DFT results

| Formula | Space group | Case | Theory | Remark | Result | measured |
|---|---|---|---|---|---|---|
| Sr2TeCl2 | Ibam | - | PET-MAD-S 1.6+D3(BJ) (machine-learned potential) | - | lowest Γ-point phonon frequency excluding acoustic modes (imaginary reported as negative) -50.95 cm-1 | - |
| FeCl2 | R-3m | - | rev-vdW-DF2 | - | lowest Γ-point phonon frequency excluding acoustic modes (imaginary reported as negative) 147.9 cm-1 | - |
| SiGe | Pmma | -1.2% biaxial strain in the (100) plane | MACE-MPA-0 (machine-learned potential) | - | lowest Γ-point phonon frequency excluding acoustic modes (imaginary reported as negative) 106.9 cm-1 | - |
| rutile HfO2 | - | - | r2SCAN | - | lowest Γ-point phonon frequency excluding acoustic modes (imaginary reported as negative) 99.80 cm-1 | - |
| ScLuO3 | P-3m1 | - | PBEsol | - | lowest Γ-point phonon frequency excluding acoustic modes (imaginary reported as negative) 72.17 cm-1; orientationally averaged electronic relative permittivity ε_r,∞ 4.800; long-wavelength index of refraction (isotropic average) 2.191; Δn (n_e − n_o) -0.076 | - |
| MnFeGa2 | P4/mmm | - | PET-OMat-S (machine-learned potential) | - | lowest Γ-point phonon frequency excluding acoustic modes (imaginary reported as negative) 117.9 cm-1 | - |
| Ga4YN5 | Immm | - | MACE-MPA-0+D3(BJ) (machine-learned potential) | - | lowest Γ-point phonon frequency excluding acoustic modes (imaginary reported as negative) -257.7 cm-1 | - |
| In6LaLi | P4/mmm | +1% uniaxial strain along [110] | PBEsol | - | lowest Γ-point phonon frequency excluding acoustic modes (imaginary reported as negative) 51.63 cm-1 | - |
| Cd5S2Se2Te | I-4m2 | - | Stillinger-Weber (force field) | - | lowest Γ-point phonon frequency excluding acoustic modes (imaginary reported as negative) 53.21 cm-1 | - |
| GaAl2N2Sb | P3m1 | - | LDA | - | lowest Γ-point phonon frequency excluding acoustic modes (imaginary reported as negative) 31.53 cm-1 | - |
| alpha-Ti | P63/mmc | - | r2SCAN | - | lowest Γ-point phonon frequency excluding acoustic modes (imaginary reported as negative) 148.4 cm-1 | - |
| AlCuBr4 | Cmmm | - | PBE+D3(BJ) | - | lowest Γ-point phonon frequency excluding acoustic modes (imaginary reported as negative) -50.12 cm-1 | - |
| Sn2Fe3Mn3N2 | P-4m2 | - | PET-OMat-S (machine-learned potential) | - | lowest Γ-point phonon frequency excluding acoustic modes (imaginary reported as negative) 78.92 cm-1 | - |
| WMoSe4 | P-6m2 | -1.5% biaxial strain in the (0001) plane | PBE+D3(BJ) | - | lowest Γ-point phonon frequency excluding acoustic modes (imaginary reported as negative) 29.57 cm-1 | - |
| beta-AuTi3 | - | +1.6% biaxial strain in the (001) plane | EAM (force field) | - | lowest Γ-point phonon frequency excluding acoustic modes (imaginary reported as negative) 51.22 cm-1 | - |
| BiSbSTe2 | - | two-dimensional (2D) nanosheet | MACE-MPA-0+D3(BJ) (machine-learned potential) | - | lowest Γ-point phonon frequency excluding acoustic modes (imaginary reported as negative) 39.68 cm-1 | - |
| A15 IrTi3 | Pm-3n | -1.6% uniaxial strain along [111] | PET-MAD-S 1.6 (machine-learned potential) | - | lowest Γ-point phonon frequency excluding acoustic modes (imaginary reported as negative) 120.6 cm-1 | - |
| Ti2MoNbRu4 | Pmmm | - | PET-MAD-S 1.6 (machine-learned potential) | - | lowest Γ-point phonon frequency excluding acoustic modes (imaginary reported as negative) -47.58 cm-1 | - |
| ordered Cd0.5Zn0.5O | P3m1 | on the lattice of HgZnO2 | PBEsol | - | lowest Γ-point phonon frequency excluding acoustic modes (imaginary reported as negative) 69.37 cm-1 | - |
| TiSnS4 | P-3m1 | +1.2% biaxial strain in the (0001) plane | PBE+D3(BJ) | - | lowest Γ-point phonon frequency excluding acoustic modes (imaginary reported as negative) 35.04 cm-1 | - |
| ZnCdSeTe | R3m | -1.6% biaxial strain in the (0001) plane | PBE | - | lowest Γ-point phonon frequency excluding acoustic modes (imaginary reported as negative) 38.63 cm-1 | - |
| Zn2PI | P-6m2 | - | PET-OMAD-S (machine-learned potential) | - | lowest Γ-point phonon frequency excluding acoustic modes (imaginary reported as negative) 14.63 cm-1 | - |
| cubic BaZrO3 | Pm-3m | +1.6% uniaxial strain along [111] | LDA | - | lowest Γ-point phonon frequency excluding acoustic modes (imaginary reported as negative) 89.70 cm-1; orientationally averaged electronic relative permittivity ε_r,∞ 4.930 | unstrained BaZrO3 (Pm-3m): electronic permittivity = 4 |
| TiBeCTe | I212121 | - | PET-MAD-S 1.6 (machine-learned potential) | doubtful: it relaxed to a cell whose proportions differ from the given one's by over 8% | lowest Γ-point phonon frequency excluding acoustic modes (imaginary reported as negative) 33.53 cm-1 | - |
| natrite (Na2CO3) | - | +0.75% biaxial strain in the (001) plane | PBE | - | lowest Γ-point phonon frequency excluding acoustic modes (imaginary reported as negative) -82.26 cm-1; orientationally averaged electronic relative permittivity ε_r,∞ 2.322; long-wavelength index of refraction (isotropic average) 1.524 | unstrained Na2CO3 (C2/m): refractive index = 1.535 (powder) |
| tetragonal CsO2 | I4/mmm | +1% biaxial strain in the (001) plane | SevenNet-l3i5 (machine-learned potential) | - | lowest Γ-point phonon frequency excluding acoustic modes (imaginary reported as negative) 94.86 cm-1 | - |
| SnZnO3 | R3m | -1.2% biaxial strain in the (0001) plane | LDA | - | lowest Γ-point phonon frequency excluding acoustic modes (imaginary reported as negative) 121.5 cm-1 | - |
| LiNaSe | P4/nmm | - | LDA | - | lowest Γ-point phonon frequency excluding acoustic modes (imaginary reported as negative) 107.2 cm-1 | - |
| Li5In3O4 | C2/m | - | MACE-MPA-0 (machine-learned potential) | doubtful: it relaxed to a cell whose proportions differ from the given one's by over 8% | lowest Γ-point phonon frequency excluding acoustic modes (imaginary reported as negative) -178.9 cm-1 | - |
| HfTi4CN4 | R3m | - | PET-OMAD-S (machine-learned potential) | - | lowest Γ-point phonon frequency excluding acoustic modes (imaginary reported as negative) 107.1 cm-1 | - |
| Sn2CO6 | C222 | - | PBE | - | lowest Γ-point phonon frequency excluding acoustic modes (imaginary reported as negative) -169.5 cm-1 | - |
| ordered HgSe0.5Te0.5 | P3m1 | - | LDA | - | lowest Γ-point phonon frequency excluding acoustic modes (imaginary reported as negative) 18.13 cm-1 | - |